At the ωB97M-V//r2SCAN+rVV10 with a CCSD(T) cluster correction level, the reaction H2(g) + Cl* → H* + HCl(g) (exchange with a surface group; the two bonds swap partners) at a surface Ge atom next to Ge on Si(001) surface with a 2×1 surface unit cell and Cl termination (2.36 nm² cell) (remark: not checked against measurements) shows an adsorption energy before reaction (negative if bound) of -0.04 eV, a reaction energy (from the separated reactants to the separated products) of 0.43 eV, a reaction energy (from the separated reactants to the adsorbed products, before desorption) of 0.24 eV and a desorption energy of the gaseous product of 0.19 eV.